DFT results

(SF3)(BF4) (space group R3) by an optimally tuned hybrid → calculated band gap 11.6 eV
Sr<sub>2</sub>Nb<sub>5</sub>O<sub>9</sub> (space group P4/mmm, tetragonal) by DFT (r2SCAN) → calculated band gap 0.0 eV
bismuth scandate (space group Pnma, orthorhombic) by DFT (r2SCAN) → calculated band gap 3.4 eV
NiPd<sub>3</sub>O<sub>4</sub> (space group Pmna, orthorhombic) by r²SCAN+U → calculated band gap 0.3 eV
PbHgSe2 (space group P3m1) by DD-r²SCANH with spin-orbit coupling → calculated band gap 0.9 eV
yttrium borate (space group R32, rhombohedral) by HSE06 with spin-orbit coupling → calculated band gap 6.6 eV
Zn<sub>2</sub>Sn<sub>2</sub>SbAs<sub>3</sub> (space group C2, monoclinic) by r²SCAN+rVV10 → calculated band gap 0.2 eV
BaCd(O<sub>2</sub>)<sub>2</sub> (space group I4<sub>1</sub>/a, tetragonal) by r²SCANh → calculated band gap 2.7 eV